DFT results

LAK on r2SCAN geometries run on N-site-doped GaN (P63mc, [As]/([As]+[N]) = 2.78%, N_As = 1.2×10²¹ cm⁻³), periodic neutral impurities, r2SCAN lattice of the undoped host, spin-orbit coupling neglected (remark: not checked against measurements) finished: CBM shift upon doping, with host-core alignment = 0.063 eV, retained spectral weight at the conduction band minimum (CBM) = 95 %, fraction of the conduction band edge state on arsenic = 0.8 %